Q: What does r2SCAN give for V6NiPd (Pm-3)?
A: The V/N is 13.2 Å3/atom.

Q: What does r2SCAN give for ScMg2SnC (P4/mmm)?
A: The CIE L* is 70, the a* value is 5, the yellowness (b*) is 0.00 and the chroma in the CIE L*a*b* colour space is 5.

Q: What does r2SCAN give for CuGe13Si17P (Pm)?
A: The copper electric field gradient (Vzz) is -6.88 ×10²¹ V/m², the η of the EFG at Cu is 0.61, the abs(CQ) for Cu is 36.6 MHz, the max. NQR freq. (Cu) is 19.4 MHz, the phosphorus electric field gradient (Vzz) is -7.07 ×10²¹ V/m² and the η of the EFG at P is 0.31.

Task: estimate the r2SCAN result for HfMnFe (Imma).
Answer: unscreened plasma frequency 3.72 eV, root-mean-square Fermi velocity 3.76 ×10⁵ m/s, figure of merit ρ0λ 14.2 ×10⁻¹⁶ Ω m², lowest plasma frequency ωp 3.55 eV, ħω_p (max) 3.82 eV and electrical resistivity times electron mean free path (ρ·λ) for transport along the best axis 13.3 ×10⁻¹⁶ Ω m²

Q: What does r2SCAN give for Sc2TaCo3 (Cmmm)?
A: The modulus of the Sc atomic spin moment with SO coupling is 0.26 Bohr magnetons, the modulus of the Ta atomic spin moment with SO coupling is 0.22 Bohr magnetons, the modulus of the Co atomic spin moment with SO coupling is 1.29 Bohr magnetons and the net spin magnetic moment including spin–orbit interaction is 2.09 μB per formula unit.

Task: estimate the r2SCAN result for Ca5ScAg6 (Cmmm, orthorhombic).
Answer: ΔHf -0.26 eV per atom

Task: estimate the r2SCAN+rVV10 result for Ba2SnBi2 (Cmc2_1, orthorhombic).
Answer: shortest Sn–Bi bond length 2.93 Å and shortest Ba–Bi bond length 3.51 Å

Task: estimate the r2SCAN result for Y2FeNiC (P4/mmm, tetragonal).
Answer: ΔHf -0.23 eV per atom

Task: estimate the r2SCAN+rVV10 result for Cs3Pb2I5Cl2 (I4/mmm).
Answer: mean Cs Bader volume 43.9 Å^3, mean Pb Bader volume 25.0 Å^3, mean I Bader volume 53.8 Å^3 and mean Cl Bader volume 41.7 Å^3

Task: estimate the r2SCAN+rVV10 result for KBiSnCl6 (P4_2nm, tetragonal).
Answer: average net Bader charge per K atom 0.86 e, average net Bader charge per Bi atom 1.77 e, average net Bader charge per Sn atom 1.39 e and average net Bader charge per Cl atom -0.67 e

Task: estimate the HSE06 result for LaICl2 (P2_1/m, monoclinic).
Answer: computed bandgap 4.08 eV

Task: estimate the r2SCAN + SOC result for C6H7N2NaO6 (P-1, triclinic).
Answer: valence-band spin splitting 0.00 meV, VB spin-splitting coefficient α 0.00 eV Å, magnitude of the conduction-band spin splitting 0.00 meV and conduction-band spin-splitting coefficient α 0.00 eV Å